Q: What does r2SCAN give for MoRh2Cu in I-4m2?
A: The density is 11.15 g/cm³, the energy above competing phases is 140 meV/atom, the cohesive energy is 5.15 eV/atom and the states at Fermi level is 0.74 per eV per atom.

Q: What does r2SCAN give for RbB2F7 in C2?
A: The formation energy is -3.14 eV/atom.

Q: What does r2SCAN give for Ba3RuP3 in P4/nmm?
A: The volume is 31.4 Å³/atom.

Task: estimate the r²SCAN+rVV10 result for the (111) surface of CdBr2Cl3 in P-1 (remark: perhaps lowered by a distortion).
Answer: surface energy 0.22 J/m2

Task: estimate the r²SCAN+rVV10 result for WSi2O7 in P21.
Answer: density 4.64 g/cm³, energy above competing phases 29 meV/atom and cohesive energy 6.53 eV/atom

Q: What does r2SCAN give for barium zirconium borate in P21/m?
A: The density is 4.73 g/cm³, the energy above competing phases is 44 meV/atom and the cohesive energy is 6.85 eV/atom.

Task: estimate the r2SCAN result for beryllium silicate in I-42d.
Answer: density 3.22 g/cm³, energy above competing phases 75 meV/atom and cohesive energy 6.31 eV/atom
When Be2SiO4 (phenakite, R-3) is measured, the density is 3 g/cm³ (natural, approximate).

Q: What does r²SCAN+rVV10 give for ZnGe2Sb2 in C2/m?
A: The net magnetic moment is 0.00 μB/atom.